{"formula": "CO₂ phase III", "case": "external pressure of 0.5 GPa", "xc": "DFT-LDA", "CBM effective mass [m_e]": 1.58}